First-principles data

Cu substituting for Nb in A15 Nb3Pt (space group Pm-3n) (1 in 24) was studied in r2SCAN, where its N(E) within ~0.4 eV of EF equals 0.914 states/eV per atom.
A15 AlNb3 was studied in LDA, where its N(E) within ~0.4 eV of EF equals 1.262 states/eV per atom.
Within r2SCAN, the neutral Vac_Cu defect (7-fold site) in Zn2Cu7Ca3 (space group C2/m) (36-atom host supercell) is found to have a N(E) within ~0.4 eV of EF of 0.443 states/eV per atom.
Within PBEsol, Hf3V8Mo (space group Cm) (remark: doubtful: it relaxed to a cell whose proportions differ from the given one's by over 8%) is found to have a N(E) within ~0.4 eV of EF of 1.546 states/eV per atom.